Computed values

r²SCAN predicts that MnPtAuZn (space group I-4m2) has a largest on-site spin moment (sphere-integrated) of 4.11 Bohr magnetons.
r²SCAN gives SrRu2GeP (space group I4mm, no. 107) an optical absorption per unit volume of a small spherical particle in water between 400 and 700 nm of 16 μm²/μm³ and an optical absorption per unit volume of a small spherical particle in water between 700 and 1350 nm of 8.6 μm²/μm³.
r²SCAN gives Y4FeGe8 (space group Pmm2, no. 25) a bulk modulus B of 79 GPa.
r²SCAN predicts that Ba2Pd3P (space group Pmm2) has a 11 component of the elastic stiffness tensor in Voigt notation of 101 GPa, a 12 component of the elastic stiffness tensor in Voigt notation of 37.4 GPa, a 13 component of the elastic stiffness tensor in Voigt notation of 71.6 GPa, a 22 component of the elastic stiffness tensor in Voigt notation of 86.2 GPa, a 23 component of the elastic stiffness tensor in Voigt notation of 32.6 GPa and a 33 component of the elastic stiffness tensor in Voigt notation of 112 GPa.
r²SCAN predicts that SrRhAg (space group Imma, no. 74) has a ρλ along the worst axis of 21.6 ×10⁻¹⁶ Ω m².
r²SCAN predicts that chalcopyrite BeGeAs2 has an avg. Bader vol. (Be) of 2.6 Å³, an avg. Bader vol. (Ge) of 18.7 Å³ and an avg. Bader vol. (As) of 28.9 Å³.
r2SCAN+rVV10 gives Tl2InUTe4 (space group P2/m, no. 10) a Tl 6s PDOS at EF (states/eV/Tl atom) of 0.017, a Tl 6p PDOS at EF (states/eV/Tl atom) of 0.10, an In 5s PDOS at EF (states/eV/In atom) of 0.41, an In 5p PDOS at EF (states/eV/In atom) of 0.018, a U 6d PDOS at EF (states/eV/U atom) of 0.37 and a U 5f PDOS at EF (states/eV/U atom) of 0.66.
r²SCAN predicts that HfZrNi4In2 (space group P-6m2, no. 187) has a volume per atom of 16 Å^3/atom.
r2SCAN+rVV10 gives C26H18Br2Cl2CuN4O6S2 (space group P-1, no. 2) an average QTAIM charge of N of -0.86 e, an average QTAIM charge of H of 0.14 e, an average QTAIM charge of Cu of 1.14 e, an average QTAIM charge of C of 0.09 e, an average QTAIM charge of O of -1.32 e and an average QTAIM charge of S of 3.00 e.
r²SCAN gives AgMo6Se8 (space group R-3, no. 148) an optical absorption per unit volume of a small spherical particle in water between 400 and 700 nm of 8.0 μm²/μm³ and an optical absorption per unit volume of a small spherical particle in water between 700 and 1350 nm of 3.0 μm²/μm³.
r²SCAN gives YRh2PdB (space group P4/mmm, no. 123) an average QTAIM charge of Y of 1.78 e, an average QTAIM charge of Rh of -0.62 e, an average QTAIM charge of Pd of -0.52 e and an average QTAIM charge of B of -0.03 e.
HSE06 gives RaNH (space group I4mm, no. 107) a calculated band-gap energy of 1.9 eV.
r2SCAN+U+rVV10 gives HgVSbCl6 (space group P312, no. 149) an average QTAIM charge of Hg of 0.06 e, an average QTAIM charge of V of 1.75 e, an average QTAIM charge of Sb of 1.71 e and an average QTAIM charge of Cl of -0.59 e.
r2SCAN+rVV10 gives Fr2PuO2Cl4 (space group C2/m, no. 12) a hole effective mass along [010] of 2.3 mₑ, an effective mass of holes at 29° to the ab-plane normal of 5.7 mₑ and a hole effective mass at 5° from [10−1] of 9.4 mₑ.
r2SCAN+U predicts that SrAg2PuF8 (space group Pmmm, no. 47) has a calculated band-gap energy of 0.9 eV.
r2SCAN+U predicts that Mn3Fe3Te2O16 (space group P1, no. 1) has an effective mass of electrons at an angle of 3° to the crystallographic a axis of 1.6 mₑ, an effective mass of electrons (3° from the normal to the a–c plane) of 1.9 mₑ and an electron effective mass perpendicular to the ab plane of 41 mₑ.